First-principles data

formula	symmetry	method	result
CaZrMn4Si4	P4/mmm, No. 123	PBEsol	density of states within about 0.4 eV of the Fermi level 0.601 states/eV per atom; spin polarisation near the Fermi level 3.52 %; largest spin moment on one atom 1.883 μB
Y2RhCoC	P4/mmm, No. 123	HSE06	density of states within about 0.4 eV of the Fermi level 0.395 states/eV per atom